Computed values

| crystal | theory | work of separation W_sep [J/m²] | minimum distance across the interface d_min [Å] | ΔΦ (MoSi₂ relative to TiSe) [eV] |
|---|---|---|---|---|
| MoSi₂(001) (I4/mmm)/TiSe(10-10) (P6₃/mmc) junction | r2SCAN+rVV10 | 1.67 | 2.29 | 0.632 |